[r2SCAN ΔSCF on r2SCAN+rVV10 geometries] bare RuAl(110), surface Ru atom (bonded to 6 Al and 4 Ru, and to Mo of the adsorbate; 0.3 Å below the adsorbate-free surface's top heavy atom) beside intact adsorbed MoF6, coverage 1.00 per nm² (remark: its lab check passed, but had no case like this; partly dissociated, with a bond stretched by over 18%; at best metastable, as a reacted form is lower): Ru 3d5/2 BE shift from the substrate signal = 0.56 eV, Ru 3d5/2 XPS shift due to initial-state effects, measured from the substrate's own peak = 0.48 eV, relaxation contribution to the Ru 3d5/2 chemical shift with respect to the substrate peak = 0.08 eV